Calculated properties

crystal, case, theory, remark, H–O bond length at the defect [Å], "H···A distance (A = nearest acceptor faced by the defect H, here O) [Å]", net spin magnetic moment [μB]
ferroelectric orthorhombic HfO2, "Sr–H defect pair (Sr_Hf–H_i), C1-symmetric defect with net charge -1", DFT-r2SCAN, the structure may be metastable in r2SCAN, 0.971, 2.079, 0